When Mn<sub>2</sub>Ce<sub>2</sub>C<sub>3</sub>(001) surface (space group No. 12) (non-spin-polarized) is calculated with GGA-PBEsol, the specific surface energy is 1.39 J/m^2.

We ran r²SCAN on NiSc<sub>3</sub>(100) surface (space group No. 62) (non-spin-polarized) and found that its specific surface energy is 1.35 J/m^2.

When the (100) surface of Ni4TlPb4Bi8 (space group P21) (no spin) is calculated with r²SCAN, the specific surface energy is 0.14 J/m^2.

When GaIn<sub>4</sub>As<sub>5</sub>(10-11) surface (space group No. 160) is calculated with r2SCAN+rVV10, the specific surface energy is 0.88 J/m^2.

We ran DFT-LDA on the (211) surface of ZrNi4As2 (space group P42/mnm) (no spin) and found that its specific surface energy is 1.81 J/m^2.

We ran r²SCAN on Fe<sub>2</sub>Mn<sub>6</sub>V<sub>7</sub>(001) surface (space group No. 139) and found that its specific surface energy is 2.81 J/m^2.

When Ta<sub>2</sub>Hf<sub>4</sub>Cs<sub>2</sub>N<sub>9</sub>(001) surface (space group No. 12) is calculated with r2SCAN+rVV10, the specific surface energy is 0.13 J/m^2.

When Ir<sub>6</sub>Zr<sub>2</sub>B(111) surface (space group No. 225) is calculated with r²SCAN, the specific surface energy is 2.56 J/m^2.

We ran r2SCAN+rVV10 on OsRe<sub>16</sub>WAs<sub>42</sub>(100) surface (space group No. 8) and found that its specific surface energy is 1.09 J/m^2.

When thortveitite-type V<sub>2</sub>Zn<sub>2</sub>O<sub>7</sub>(13-1) surface is calculated with r²SCAN (remark: perhaps lowered by a distortion), the specific surface energy is 0.64 J/m^2.

When the (110) surface of MgTe (space group Fm-3m) is calculated with r²SCAN, the specific surface energy is 0.40 J/m^2.

We ran r²SCAN on the (132) surface of Ti3BO (space group Cmcm) and found that its specific surface energy is 2.35 J/m^2.

When CoFe<sub>3</sub>Si<sub>4</sub>(3-1-21) surface (space group No. 146) is calculated with r²SCAN, the specific surface energy is 2.16 J/m^2.

When Al<sub>3</sub>PtOs<sub>3</sub>ZrBa(001) surface (space group No. 59) is calculated with r²SCAN, the specific surface energy is 0.21 J/m^2.

We ran r²SCAN on Pt<sub>7</sub>OsRu<sub>8</sub>VSc<sub>15</sub>(010) surface (space group No. 8) and found that its specific surface energy is 1.96 J/m^2.

We ran r²SCAN on the (110) surface of Cu2CdGe3S8 (space group P2) (remark: may be polar) and found that its specific surface energy is 0.41 J/m^2.

We ran r²SCAN on ReW<sub>3</sub>N<sub>8</sub>(0001) surface (space group No. 187) and found that its specific surface energy is 0.45 J/m^2.

We ran r²SCAN on GaScO<sub>3</sub>(10-11) surface (space group No. 194) and found that its specific surface energy is 1.50 J/m^2.

We ran r²SCAN on the (11-20) surface of Sc6InGa (space group P-6m2) and found that its specific surface energy is 1.38 J/m^2.

We ran r²SCAN on BeMn<sub>11</sub>MgCa<sub>5</sub>P<sub>12</sub>(01-1) surface (space group No. 1) (remark: may be polar) and found that its specific surface energy is 1.10 J/m^2.

When the (21-1) surface of K2PbSnBr2Cl4 (space group P21/c) is calculated with r2SCAN+rVV10, the specific surface energy is 0.22 J/m^2.

When Cd<sub>12</sub>Mg<sub>17</sub>(110) surface (space group No. 217) is calculated with r²SCAN, the specific surface energy is 0.62 J/m^2.

When AlPtLi<sub>2</sub>(221) surface (space group No. 216) is calculated with r²SCAN, the specific surface energy is 1.02 J/m^2.

When the (110) surface of MnPdGe (space group Ima2) is calculated with r²SCAN, the specific surface energy is 1.15 J/m^2.

When In<sub>8</sub>Ge<sub>7</sub>O<sub>28</sub>C(10-1) surface (space group No. 6) is calculated with r²SCAN (remark: may be polar), the specific surface energy is 0.93 J/m^2.

We ran r²SCAN on AuTa<sub>2</sub>Ti(001) surface (space group No. 129) and found that its specific surface energy is 1.50 J/m^2.

When the (01-18) surface of Ca7Cd4Sb4Te5 (space group P-3m1) is calculated with r2SCAN+rVV10, the specific surface energy is 0.60 J/m^2.

When ReNb<sub>2</sub>(103) surface (space group No. 139) is calculated with r²SCAN, the specific surface energy is 2.81 J/m^2.

We ran r2SCAN+rVV10 on SnCuNaTe<sub>2</sub>(001) surface (space group No. 62) and found that its specific surface energy is 0.32 J/m^2.

We ran r²SCAN on the (100) surface of NaLaTa2O7 (space group P4122) and found that its specific surface energy is 1.28 J/m^2.

We ran r²SCAN on AlZr<sub>3</sub>O(010) surface (space group No. 63) and found that its specific surface energy is 1.59 J/m^2.

When CdTe<sub>3</sub>(10-14) surface (space group No. 164) is calculated with r2SCAN+D4 (remark: perhaps lowered by a distortion), the specific surface energy is 0.14 J/m^2.